First-principles data

1. CsErSiS4 in P212121, at 300 K: r²SCAN+rVV10 median mean free path (MFP) of heat-conducting phonons 12 nm, κ-weighted median phonon speed 1.6 km s⁻¹, τ_median of heat-conducting phonons 8.5 ps
2. BaCaVO(PO4)2 in P21/c, at 600 K: r²SCAN+U median mean free path (MFP) of heat-conducting phonons 5.9 nm, κ-weighted median phonon speed 2.6 km s⁻¹, τ_median of heat-conducting phonons 2.2 ps
3. AlSc3O6 in R-3, no. 148, at T = 600 K: r2SCAN median mean free path (MFP) of heat-conducting phonons 23 nm, κ-weighted median phonon speed 4.7 km s⁻¹, τ_median of heat-conducting phonons 4.5 ps
4. SrIn2O4 in Pnma, at 600 K: r2SCAN median mean free path (MFP) of heat-conducting phonons 15 nm, κ-weighted median phonon speed 2.9 km s⁻¹, τ_median of heat-conducting phonons 4.4 ps
5. Al4C2SeS in I-4, at 300 K: r2SCAN median mean free path (MFP) of heat-conducting phonons 160 nm, κ-weighted median phonon speed 4.0 km s⁻¹, τ_median of heat-conducting phonons 36 ps
6. Sr2InNbO6 in P21/c, at 300 K: r2SCAN median mean free path (MFP) of heat-conducting phonons 23 nm, κ-weighted median phonon speed 3.0 km s⁻¹, τ_median of heat-conducting phonons 6.7 ps
7. InGaAs2 in I-42d, at 600 K: r²SCAN+rVV10 median mean free path (MFP) of heat-conducting phonons 120 nm, κ-weighted median phonon speed 2.4 km s⁻¹, τ_median of heat-conducting phonons 46 ps
8. α-MoNiO4, at T = 300 K: r²SCAN+U median mean free path (MFP) of heat-conducting phonons 45 nm, κ-weighted median phonon speed 3.1 km s⁻¹, τ_median of heat-conducting phonons 11 ps